{"formula": "WOCl4_ads → WCl4_ads + O_ads on silicon-terminated tetragonal WSi2(112)", "xc": "rev-vdW-DF2", "remark": "the surface itself rearranges; a lower path, on which other bonds change too, may exist; a reactant or product has no intact minimum", "d(W–O) at the transition state for the bond being cleaved [angstrom]": 2.21, "imaginary frequency of the transition state (magnitude, rigid slab) [cm-1]": 114, "q_Bader(ads) at the TS [e]": -2.49, "E_ZPE(TS) − E_ZPE(IS) [eV]": -0.03}